Task: estimate the r²SCAN result for O-vacancy defect near the interface between Al2SiO5 and GaN(0001) (at 1.1 Å from interface 2 into amorphous Al2SiO5 (GaN (000-1), N face, against Al2SiO5), site bonded to 2 Al plus 1 Si) (remark: one site in one model; a metastable level in HSE06; the same calculation in HSE06 missed its lab check).
Answer: transition level above valence band of GaN (+1/0) 1.28 eV

Q: What does HISS give for V_Ga near the HfO2/(0001)-oriented GaN interface (in GaN, 4.2 Å from interface 2 (GaN (000-1), N face, against HfO2), 4 N neighbours) (remark: one site in one model; the same calculation in HSE06 missed its lab check)?
A: The transition level above valence band of GaN (-1/-2) is 2.07 eV and the transition level above valence band of GaN (-2/-3) is 2.50 eV.

Task: estimate the HISS result for O on N's site with added H near the interface of Si3N4 on the polar faces of GaN (3.9 Å deep in GaN, interface 1, Ga-face (0001) GaN/Si3N4) (remark: one site in one model; the same calculation in HSE06 missed its lab check).
Answer: transition level above valence band of GaN (+2/0) 2.51 eV

Task: estimate the r²SCAN result for interstitial H at the interfaces of SiO2 on both polar surfaces of GaN (1.5 Å into the amorphous SiO2 from interface 1, the Ga face, (0001), of GaN against SiO2, bonded to 1 O at charge +1, bonded to 1 Ga at charge -1) (remark: one site in one model; the same calculation in HSE06 missed its lab check).
Answer: transition level above valence band of GaN (+1/-1) 1.88 eV